Simulation summary

[SOGGA] Au2Ag8In(001) slab (#12), 18.7-Å-thick slab: electronic DOS in a window of about ±0.2 eV centered on the Fermi energy = 0.281 states/eV per atom
[PBEsol] BaCuBiSe3 (#11): cell volume per atom = 27.2 Å³ per atom
[r2SCAN-L] MgSiO3 post-perovskite (Cmcm), Be substituting for Mg, 1 in 6: energy of substitution = 1.08 eV
[HSE06] Cu3Al (#59): electronic DOS in a window of about ±0.4 eV centered on the Fermi energy = 0.246 states/eV per atom
[r²SCAN] YNi2In(11-20) slab (#166), 4.4-Å-thick slab: electronic DOS in a window of about ±0.2 eV centered on the Fermi energy = 0.607 states/eV per atom
[HSE06] RuNi3Al4(110) slab (#123), 8.3-Å-thick slab (remark: doubtful: it includes the strain energy of another functional's geometry): specific surface energy = 1.92 J/m2
[HSE06] NiAgAl2 (P4/mmm), (110) surface, 12.3 Å film: electron work function = 4.58 eV
[r²SCAN] NaRhSe2 (#166), Ni_Rh defect, 1 out of 7: total spin magnetic moment of the cell = 0.999 μ_B, maximum local spin moment = 0.938 μ_B